- TaS$_2$, sheet: PET-OMat-S (machine-learned potential) mean 2D Young's modulus 84.92 N/m
- CaCd$_2$As$_2$ [P$\bar{3}$m1], (0001)-plane biaxial strain: -1.5%: PBEsol+D3(BJ) (remark: without LO-TO splitting) top zone-centre optical mode 204 cm^-1
- HfVW [Imma]: r2SCAN meta-GGA density of electronic states g(E) within roughly 0.2 eV on either side of the Fermi level 1.258 states/eV per atom
- Ga$_2$AlSb$_3$ [I$\bar{4}$m2]: GW (G0W0@PBE) calculated band gap 1.06 eV
- AgPd$_3$Zn$_4$ [R$\bar{3}$m], pressurized to 2 GPa: DFT (PBEsol) calculated band gap 0.00 eV
- Pd$_3$Cd$_3$Sb$_2$ [Pm]: PET-OMat-S (machine-learned potential) bulk modulus K 74 GPa
- NbWS$_2$Te$_2$ [P3m1], +3% axial strain in the [11$\bar{2}$0] direction: PBE+D3(BJ) mean atomic volume 21.7 Å3/atom
- In$_6$N$_2$As$_3$Sb [P3m1], -1% axial strain in the [11$\bar{2}$0] direction: DFT-LDA mean transverse strain ε$_{trans}$ 0.327 %